DFT results

Formula	Symmetry	Functional	Result
Cu2Ag3In4	C2/m	r2SCAN	field gradient Vzz (Cu) -2.08 ×10²¹ V/m²; field gradient's asymmetry (Cu) 0.56; quadrupole coupling size (Cu) 11.1 MHz; highest NQR line (Cu) 5.82 MHz
Ca₂Pd₂Zn₁₅	#166	r2SCAN	plasma frequency 4.36 eV; rms Fermi velocity 6.73 ×10⁵ m/s; resistivity times mean free path 18.7 ×10⁻¹⁶ Ω m²; lowest plasma frequency 3.93 eV; highest plasma frequency 5.10 eV; resistivity times mean free path along best axis 14.4 ×10⁻¹⁶ Ω m²
HfZr₃Pd₂	#99	r2SCAN	bulk modulus 133 GPa
Y₄BiAs₂Se	#10	r2SCAN+rVV10	elastic constant (C46) 20.5 GPa
NaAgS₅	#13	r2SCAN+rVV10	formation energy -0.29 eV/atom
calcium gallogermanate	#5	r2SCAN	elastic constant (C46) 7.1 GPa
Sc₄Nb₂In₃C₃	#15	r2SCAN	states at the Fermi level per eV per atom of its element (Sc 3d) 0.61; states at the Fermi level per eV per atom of its element (Nb 4d) 0.89; states at the Fermi level per eV per atom of its element (In 5s) 0.050; states at the Fermi level per eV per atom of its element (In 5p) 0.31; states at the Fermi level per eV per atom of its element (C 2p) 0.13
KPbMgCl₆	#163	r2SCAN+rVV10 shifted to the HSE06 gap	refractive index at long wavelengths 1.94; electronic permittivity 3.75; refractive index at 589 nm 2.31; birefringence at long wavelengths 0.166; birefringence at 589 nm 0.295; onset of direct absorption at 1 per μm 0.91 eV
VMnCoIr	#47	r2SCAN	resistivity times mean free path along worst axis 18.0 ×10⁻¹⁶ Ω m²; spin polarisation of current 62 %
Zr₂V₃Mo	#166	r2SCAN	log moment slope with log volume 8.87; hydrostatic bulk modulus 140 GPa
In₄Sn₅Bi	#123	r2SCAN	field gradient Vzz (Bi) -5.52 ×10²¹ V/m²; field gradient's asymmetry (Bi) 0.00; quadrupole coupling size (Bi) 56.3 MHz; highest NQR line (Bi) 9.38 MHz
LaPtAuSi2	P4/nmm	r2SCAN	formation energy -1.00 eV/atom
Fe₄Ir₃Pd	#47	r2SCAN	plasma frequency 4.12 eV; rms Fermi velocity 4.35 ×10⁵ m/s; resistivity times mean free path 13.6 ×10⁻¹⁶ Ω m²; lowest plasma frequency 2.70 eV; highest plasma frequency 5.86 eV; resistivity times mean free path along best axis 6.95 ×10⁻¹⁶ Ω m²
Ca2Cu3Al2	C2/m	r2SCAN	states at the Fermi level 0.44 per eV per atom
Y₅Al₂Te	#140	r2SCAN	volume 27.3 Å³/atom
RhSbSe	#31	r2SCAN	absorption of a small sphere in water (400 to 700 nm) 7.7 μm²/μm³; absorption of a small sphere in water (700 to 1350 nm) 1.1 μm²/μm³